Computed values

Crystal; Space group; System; Functional; Result
Bi2Sb4SeTe8; C2/m, no. 12; two-dimensional crystal, 1 layer; SG4; E_vac − E_CBM 4.33 eV
LaIrCoSi2; I-4m2, no. 119; Ni_Co, 1 in 5; r²SCAN; energy of substitution -0.02 eV
Mn3Ni (10-10) surface; P6_3/mmc, no. 194; 12.8 Å film; LDA; E_vac − EF 4.77 eV
Sr2CdO3 (001) surface; Immm, no. 71; 10.4 Å film; r²SCAN; E_vac − E_CBM 1.23 eV